Simulation summary

When AgMoF₈ (P31c) is calculated with r2SCAN+U, the density is 3.71 g/cm³ and the energy above competing phases is 93 meV/atom.

When CsAgCl₃ (I4/mmm) is calculated with r2SCAN meta-GGA, the density is 4.14 g/cm³, the energy above competing phases is -36 meV/atom, the cohesive energy is 2.83 eV/atom and the states at Fermi level is 0.17 per eV per atom.

When Ta₅Pt₆Sn₆ (Cm) is calculated with DFT (PBE), the density is 12.55 g/cm³, the energy above competing phases is 42 meV/atom, the cohesive energy is 5.91 eV/atom and the states at Fermi level is 0.54 per eV per atom.

We ran r2SCAN+rVV10 on Pt3PbP (P4/nmm) and found that its density is 15.27 g/cm³, its energy above competing phases is 59 meV/atom, its cohesive energy is 5.35 eV/atom and its states at Fermi level is 0.66 per eV per atom.